At the r²SCAN level, the 193Ir Mössbauer resonance in tetragonal MoCrIr6 [P4/mmm] shows an average isomer shift relative to Ir metal of 0.58 mm/s. According to r²SCAN, the 193Ir Mössbauer spectrum of MnIr4Al5 [P4/mmm] has an average isomer shift relative to Ir metal of -0.38 mm/s. At the r²SCAN level, the 193Ir Mössbauer resonance in cubic Zr6Ir7Al16 [Fm-3m] shows an average isomer shift relative to Ir metal of 0.67 mm/s. According to r²SCAN, the 193Ir Mössbauer spectrum of Y2Ir4Ga3Ge [P-4m2] has an average isomer shift relative to Ir metal of 0.45 mm/s. At the r²SCAN level, the 193Ir Mössbauer resonance in orthorhombic WIr2Pt [Ama2] shows an average isomer shift relative to Ir metal of 0.23 mm/s. According to r²SCAN, the 193Ir Mössbauer resonance in tetragonal Ir4CuAl5 [P4/mmm] has an average isomer shift relative to Ir metal of -0.45 mm/s. According to r²SCAN, the 193Ir Mössbauer resonance in rhombohedral La3YIr8 [R3m] has an average isomer shift relative to Ir metal of 1.05 mm/s. According to r²SCAN, the 193Ir Mössbauer resonance in monoclinic SnIr3Te5 [P2/m] has an average isomer shift relative to Ir metal of -0.75 mm/s. At the r²SCAN level, the 193Ir Mössbauer resonance in hexagonal Mg4Ir2GeSi [P-6m2] shows an average isomer shift relative to Ir metal of 0.52 mm/s. At the r²SCAN level, the 193Ir Mössbauer spectrum of VMoIr6 [P-6m2] shows an average isomer shift relative to Ir metal of 0.60 mm/s. At the r²SCAN level, the 193Ir Mössbauer spectrum of RuIr2Sn7 [Fmm2] shows an average isomer shift relative to Ir metal of -0.74 mm/s. At the r2SCAN+rVV10 level, the 193Ir Mössbauer resonance in monoclinic K3IrCl6 [P21/c] shows an average isomer shift relative to Ir metal of -2.06 mm/s. According to r²SCAN, the 193Ir Mössbauer resonance in tetragonal W2Ir9Pd [P4/mmm] has an average isomer shift relative to Ir metal of 0.32 mm/s. At the r²SCAN level, the 193Ir Mössbauer resonance in orthorhombic Mg2Ir3In [Cmmm] shows an average isomer shift relative to Ir metal of -0.81 mm/s. According to r²SCAN, the 193Ir Mössbauer resonance in β-NdIr2Si2 has an average isomer shift relative to Ir metal of 0.62 mm/s. At the r²SCAN level, the 193Ir Mössbauer resonance in tetragonal Sr2Ir4ZnGa3 [P-4m2] shows an average isomer shift relative to Ir metal of 0.40 mm/s.